[r2SCAN+rVV10 with HSE06 band edges] RbTi2Br9 in P2/c, Tb on Rb's site (remark: further charges may be stable): emission bandwidth at 300 K for electron capture by a center of charge +2 = 0.31 eV
[r2SCAN with HSE06 band edges] C-type yttrium oxide, Si replacing O (Si_O): 300 K emission peak width (FWHM) for capture of a VBM hole by the +3 charge state = 0.61 eV
[r2SCAN+rVV10 with HSE06 band edges] PdGeO4 in C2/m, interstitial H (remark: further charges may be stable): 300 K emission peak width (FWHM) for capture of a VBM hole by the 0 charge state = 0.56 eV
[r2SCAN+rVV10 with HSE06 band edges] Cu2MoSe4 in P-42m, interstitial Mo: 300 K emission peak width (FWHM) for capture of a VBM hole by the 0 charge state = 0.17 eV
[r2SCAN+rVV10 with HSE06 band edges] niobium trisulfide in P21/c, N replacing S (N_S), Wyck. 4e, frac. coords [0.13, 0.07, 0.92]: 300 K emission peak width (FWHM) for capture of a VBM hole by the -1 charge state = 0.33 eV
[HSE06 hybrid DFT] cubic scandium oxide in Ia-3, Ta interstitial (Ta_i): emission bandwidth at 300 K for electron capture by a center of charge +5 = 0.68 eV
[r2SCAN with HSE06 band edges] magnesium tungsten nitride (Mg3WN4) in Pmn21, Mg on the W site (Mg_W): 300 K emission peak width (FWHM) for capture of a VBM hole by the -2 charge state = 0.44 eV
[r2SCAN with HSE06 band edges] ordered ZnSn0.5Si0.5N2 in Pmn21, C replacing N (C_N), Wyck. 4b, frac. coords. 0.22 0.82 0.89: emission bandwidth at 300 K for electron capture by a center of charge 0 = 0.45 eV
[r2SCAN with HSE06 band edges] francium zirconium tungsten oxide (Fr2ZrW3O12) in C2, H interstitial (H_i) (remark: further charges may be stable): 300 K emission peak width (FWHM) for capture of a VBM hole by the 0 charge state = 0.63 eV
[r2SCAN with HSE06 band edges] IrP3O9 in P-1, N replacing O (N_O), Wyckoff 2i, at 0.48 0.17 0.23 in direct coordinates (remark: further charges may be stable): emission bandwidth at 300 K for electron capture by a center of charge 0 = 0.65 eV
[r2SCAN with HSE06 band edges] B-tantalum pentoxide, Al interstitial (Al_i) (remark: further charges may be stable): 300 K emission peak width (FWHM) for capture of a VBM hole by the +2 charge state = 0.64 eV
[r2SCAN+rVV10 with HSE06 band edges] GaAl2Sb3 in Cc, Sb on Ga's site (remark: further charges may be stable): 300 K emission peak width (FWHM) for capture of a VBM hole by the 0 charge state = 0.17 eV
[HSE06 hybrid DFT] rutile titanium dioxide, F replacing O (F_O) (remark: further charges may be stable): 300 K emission peak width (FWHM) for capture of a VBM hole by the 0 charge state = 0.68 eV
[r2SCAN with HSE06 band edges] Rb2Na3ReO6 in C2/m, interstitial H (remark: further charges may be stable): 300 K emission peak width (FWHM) for capture of a VBM hole by the 0 charge state = 0.68 eV
[r2SCAN with HSE06 band edges] rubidium sodium thulium fluoride (RbNa2TmF6) in R3, O replacing F (O_F), Wyck. 9b, frac. coords. 0.01 0.34 0.13: 300 K emission peak width (FWHM) for capture of a VBM hole by the -1 charge state = 0.78 eV
[r2SCAN+rVV10 with HSE06 band edges] ordered MgSn0.5Si0.5As2 in I-4, Sn on the Mg site (Sn_Mg), site at 0 0 0, multiplicity 2, Wyckoff letter a: 300 K emission peak width (FWHM) for capture of a VBM hole by the +1 charge state = 0.25 eV